argutite (GeO$_2$), Y$_{Ge}$ center, charge +1, spin 1, about C2v symmetry, nucleus: Y with 8 O at 2.04 to 2.85 Å, part of the defect, 2.32 Å from the atom with the most spin by HSE06 hybrid DFT (remark: the isotropic part lacks core polarization) => isotropic hyperfine constant a of yttrium-89 4.31 MHz, Y-89 axial HFCC b (A∥ = a$_{iso}$ + 2b) -0.06 MHz
monoclinic ZrO$_2$ (P2$_1$/c, #14), Y$_{Zr}$–Y$_{Zr}$ center, charge -1, spin 1/2, about C1 symmetry, nucleus: Y with 7 O at 2.18 to 2.32 Å, part of the defect, 2.27 Å from the atom with the most spin by r2SCAN on HSE06 geometries (remark: this charge is never the stable one; the isotropic part lacks core polarization) => isotropic hyperfine constant a of yttrium-89 4.78 MHz, Y-89 axial HFCC b (A∥ = a$_{iso}$ + 2b) -0.15 MHz
cubic Y$_2$O$_3$ (Ia$\bar{3}$, #206), Hf$_{Y}$–Hf$_{Y}$ center, charge -1, spin 1/2, on the Y site with 6 O at a mean 2.28 Å and the Y site with 6 O at a mean 2.28 Å, about C1 symmetry, nucleus: Y with 6 O at 2.27 to 2.39 Å, with the most spin by HSE06 hybrid DFT (remark: hardly checked against measurements for such a metal; the orbital term is left out, and may be large; the isotropic part lacks core polarization) => isotropic hyperfine constant a of yttrium-89 -36.1 MHz, Y-89 axial HFCC b (A∥ = a$_{iso}$ + 2b) -3.80 MHz
diamond-cubic Ge (Fd$\bar{3}$m, #227), Y$_{Ge}$ center, at the measured lattice, charge 0, spin 1/2, about C3v symmetry, nucleus: Y with 10 Ge at 2.69 to 3.58 Å, part of the defect, 3.58 Å from the atom with the most spin by r2SCAN on HSE06 geometries (remark: this charge is never the stable one; probably depends on the cell's size; sensitive to the k-mesh; the isotropic part lacks core polarization) => isotropic hyperfine constant a of yttrium-89 -48.2 MHz, Y-89 axial HFCC b (A∥ = a$_{iso}$ + 2b) -1.12 MHz